When tetragonal ScHf2Si2 in P4/mbm, No. 127 is calculated with DFT (r2SCAN), the volume-specific absorption cross-section σ_abs/V of a small sphere in H₂O (400–700 nm) is 14 μm²/μm³ and the volume-specific absorption cross-section σ_abs/V of a small sphere in H₂O (700–1350 nm) is 5.3 μm²/μm³.
We ran DFT (r2SCAN) on ScW3B4 in Pmm2 and found that its volume-specific absorption cross-section σ_abs/V of a small sphere in H₂O (400–700 nm) is 11 μm²/μm³ and its volume-specific absorption cross-section σ_abs/V of a small sphere in H₂O (700–1350 nm) is 3.8 μm²/μm³.
We ran DFT (r2SCAN) on tetragonal KAu4Sn2 in I-4c2, No. 120 and found that its volume-specific absorption cross-section σ_abs/V of a small sphere in H₂O (400–700 nm) is 16 μm²/μm³ and its volume-specific absorption cross-section σ_abs/V of a small sphere in H₂O (700–1350 nm) is 8.2 μm²/μm³.
When monoclinic Cu2Zn6Al in C2/m, No. 12 is calculated with DFT (r2SCAN), the volume-specific absorption cross-section σ_abs/V of a small sphere in H₂O (400–700 nm) is 9.2 μm²/μm³ and the volume-specific absorption cross-section σ_abs/V of a small sphere in H₂O (700–1350 nm) is 3.5 μm²/μm³.